Simulation summary

RPBE ΔSCF on r2SCAN+rVV10 geometries predicts that a surface Ru atom (bonded to 9 Ru, and to Cl and Mo of the adsorbate; 0.1 Å above the adsorbate-free surface's top heavy atom; one of 2 alike) beside intact adsorbed MoCl5 on bare Ru(0001) (coverage 0.99 per nm²) (remark: its lab check passed, but had no case like this) has a Ru 3d5/2 BE (vs. E_F, one-point calibration to experiment) of 279.79 eV and a XPS chemical shift of Ru 3d5/2 from the substrate component of -0.20 eV.